When Ba2SiSe3S in P21/m is calculated with HSE06, the theoretical Eg (direct) is 3.38 eV and the theoretical fundamental gap including spin–orbit effects is 3.32 eV.
We ran r2SCAN on intermetallic Mg3Ga2Al2 in Immm, #71 and found that its theoretical bandgap is 0.0 eV.
We ran r²SCAN+rVV10 on C12H9ClMnN8 in P-1, #2 and found that its largest spin magnetic moment in an atom-centered sphere is 4.10 Bohr magnetons.
When ordered Cs0.5Rb0.5NH2 in Pm, #6 is calculated with HSE06, the theoretical bandgap is 3.4 eV.
When the palladium scandium fluoride Pd2ScF8 in C2/m, #12 is calculated with HSE06, the theoretical bandgap is 0.0 eV.
We ran r²SCAN+rVV10 on Cs2(O2)Cl in C2/m, #12 and found that its electron effective mass along b is 3.2 mₑ, its effective mass mn* for electrons 12° away from the c axis is 7.3 mₑ and its me* at 12° from the (100) plane normal is 25 mₑ.
We ran r2SCAN on ZnP2O6 in Cc and found that its nearest-neighbour P–O distance is 1.48 Å and its nearest-neighbour Zn–O distance is 1.91 Å.
We ran r2SCAN on the scandium magnesium ruthenium carbide Sc2MgRuC in P4/mmm, #123 and found that its average volume of scandium atoms by Bader partitioning is 12.2 Å³, its average volume of magnesium atoms by Bader partitioning is 9.5 Å³, its average volume of ruthenium atoms by Bader partitioning is 30.9 Å³ and its average volume of carbon atoms by Bader partitioning is 12.8 Å³.
When intermetallic TiCu2Au3 in P4/mmm, #123 is calculated with r2SCAN, the volume-specific absorption cross-section σ_abs/V of a small sphere in H₂O (400–700 nm) is 18 μm²/μm³ and the volume-specific absorption cross-section σ_abs/V of a small sphere in H₂O (700–1350 nm) is 4.1 μm²/μm³.
When intermetallic Sc4PtGa3 in P4/mmm, #123 is calculated with r2SCAN, the density of states at the Fermi energy including spin-orbit interaction is 0.35 per eV per atom.
When TlLa(SeO3)2 in C2/c is calculated with r2SCAN, the theoretical Eg (direct) is 4.12 eV and the theoretical fundamental gap including spin–orbit effects is 4.01 eV.
When intermetallic CuAgAu2 in P4/mmm, #123 is calculated with r2SCAN, the nearest-neighbour Cu–Au distance is 2.68 Å and the minimum Ag–Ag interatomic distance is 2.89 Å.
When KEuPSe4 in P2_1/m, #11 is calculated with r²SCAN+rVV10 shifted to the HSE06 gap, the static index of refraction (electronic only) is 2.38, the electronic dielectric constant is 5.65, the 589 nm refractive index is 2.12, the static electronic birefringence is 0.209, the birefringence (λ = 589 nm) is 0.305 and the photon energy at which the direct absorption coefficient reaches 1 μm⁻¹ is 1.62 eV.
When ordered Cd0.5Zn0.5Te in P-4m2, #115 is calculated with r²SCAN+rVV10, the energy above hull (E_hull) is 12 meV per atom, the cohesive energy Ec is 2.52 eV/atom, the crystallographic density Dx is 5.76 g/cc and the SOC-corrected formation energy is -0.505 eV/atom.
We ran r²SCAN+rVV10 on the lanthanum gold sulfide LaAuS2 in Pnnm, #58 and found that its bulk/shear modulus ratio is 2.90, its longitudinal sound velocity vL is 3.49 km/s, its transverse sound velocity is 1.69 km/s, its average acoustic velocity is 1.90 km/s, its Debye characteristic temperature is 193 K and its κ_min is 0.44 W m-1 K-1.
We ran r2SCAN on the niobium arsenide Nb5As4 in I4/m, #87 and found that its mean Bader effective charge QB of Nb is 0.87 e and its mean Bader effective charge QB of As is -1.09 e.
When Nb2Fe3Sn in P63/mmc is calculated with r2SCAN, the 11 component of the elastic stiffness tensor in Voigt notation is 274 GPa, the 12 component of the elastic stiffness tensor in Voigt notation is 104 GPa, the 13 component of the elastic stiffness tensor in Voigt notation is 98.7 GPa, the 33 component of the elastic stiffness tensor in Voigt notation is 260 GPa and the 44 component of the elastic stiffness tensor in Voigt notation is 52.6 GPa.
We ran r2SCAN on intermetallic Pd2Au2In in C2/m, #12 and found that its interband ε2 at 0.5 eV is 34, its interband ε2 at 0.75 eV is 10, its interband ε2 at 1 eV is 7.0, its interband ε2 at 1.25 eV is 8.2, its interband ε2 at 1.5 eV is 9.3 and its interband ε2 at 2 eV is 11.
We ran r2SCAN on intermetallic YbAu in Pnma, #62 and found that its interband ε2 at 0.5 eV is 86, its interband ε2 at 0.75 eV is 68, its interband ε2 at 1 eV is 38, its interband ε2 at 1.25 eV is 31, its interband ε2 at 1.5 eV is 26 and its interband ε2 at 2 eV is 11.
When intermetallic CaNi2Al3 in Cmcm, #63 is calculated with r2SCAN, the ρλ along the worst axis is 17.8 ×10⁻¹⁶ Ω m².
When V4Si4O13 in P-1 is calculated with HSE06, the theoretical Eg (direct) is 1.15 eV.
When the cadmium rhenium oxide Cd2Re2O7 in Fd-3m, #227 is calculated with r2SCAN, the volume dependence of the magnetic moment, ∂ln m/∂ln V is -0.04 and the bulk modulus is 183 GPa.
When Fe5Co3 in Pmmm is calculated with r2SCAN, the wavelength of the dip in reflectivity is 470 nm and the reflectance at the local minimum of the reflection spectrum is 52 %.
We ran r²SCAN+rVV10 on C20H16FeN6O10 in P-1, #2 and found that its principal component of the electric field gradient at the iron site is 17.9 ×10²¹ V/m² and its Fe quadrupolar asymmetry parameter ηQ is 0.18.